compound & symmetry & system & theory & remark & net moment [μB per atom] & measured \\
\hline
CdCrMnO$_{4}$ & C2/c & applied [100]–[010] shear of +5.4% & AM05 & - & 0.00 & - \\
LiCuCoO$_{2}$ & Pnma & - & DFT-r2SCAN & - & 0.00 & - \\
ordered CuMnAs$_{0.5}$Sb$_{0.5}$ & P4mm & - & DFT (LDA) & not the ground state & 1.24 & - \\
alpha-Fe2O3 & R-3c & spins alternating (10-10) planes & WC & - & 0.00 & Fe2O3 (α (hematite), R-3c): saturation moment per atom 0.002 μB (in a saturating field, along perpendicular to [111], weak ferromagnetic moment of canted antiferromagnet) \\
SrZnVO$_{4}$ & I4mm & - & DFT-PBEsol & - & 0.10 & - \\
Co$_{2}$CuAg & P3m1 & - & DFT-PBE & - & 0.84 & - \\
CrNbN2 & R-3m & at 15 GPa & DFT-PBEsol & - & 0.43 & - \\
CaFeNbO$_{5}$ & Cc & - & DFT-r2SCAN & - & 0.00 & - \\
TiMo2ReS8 & P3m1 & (0001) plane strained biaxially by +3% & DFT-r2SCAN & - & 0.06 & - \\
Ru$_{2}$WVO$_{8}$ & Cmmm & constrained to the Hf$_{2}$WVO$_{8}$ lattice & DFT-PBEsol & doubtful & 0.04 & - \\
CoAl & Cm & -2% biaxial strain in the (010) plane & DFT-PBEsol & - & 0.09 & - \\
Tl$_{2}$InCrF$_{6}$ & Fm$\bar{3}$m & - & PBE+U & - & 0.00 & - \\